Computed values

Within r2SCAN, orthorhombic intermetallic Ca3In3Sn2 (110) (No. 63) (t_film = 8.7 Å) is found to have an electron work function of 3.93 eV. Within PBEsol, the (10-11) facet of rhombohedral Fe3SnGe (iron tin germanide) (No. 166) (t_film = 17.0 Å) is found to have an electron work function of 4.59 eV. A slab model of the (10-10) surface of intermetallic Ca2YGa6 (thickness ≈ 13 Å, indexed as {11-20} in the underlying hexagonal cell, Sc substituted for the outermost Ca) was studied in LDA, where its electron work function equals 4.67 eV. Within AM05, monoclinic intermetallic ScPdIn2 (110) (No. 12) (t_film = 11.2 Å) is found to have an electron work function of 3.59 eV. orthorhombic intermetallic ZrPtGa2 (001) (No. 62) (t_film = 4.9 Å) was studied in HSE12, where its electron work function equals 4.44 eV. Within PBEsol, the (001) facet of orthorhombic SrCaInN (strontium calcium indium nitride) (No. 63) (t_film = 7.4 Å) is found to have an electron work function of 3.09 eV. A (001) film of Y3Sc2 (about 8 Å thick ({11-21} on the underlying hexagonal axes), with La for the outermost Sc) was studied in r2SCAN-L, where its electron work function equals 2.77 eV. tetragonal intermetallic CaPd2In7 (100) (No. 139) (t_film = 9.2 Å) was studied in r2SCAN+SOC, where its electron work function equals 4.09 eV. Within HSEsol, the (010) surface of MnNi5 (Cmmm) (5.2 Å film) (remark: doubtful) is found to have an electron work function of 4.28 eV. tetragonal intermetallic PtAgCu2 (110) (No. 123) (t_film = 3.9 Å) was studied in PBEsol (remark: doubtful), where its electron work function equals 5.15 eV. tetragonal intermetallic TiAgZnIn (110) (No. 99) (t_film = 8.4 Å) was studied in PBEsol, where its electron work function equals 4.30 eV. tetragonal intermetallic Sc3RuPt2 (110) (No. 123) (t_film = 4.6 Å) was studied in r2SCAN, where its electron work function equals 3.76 eV.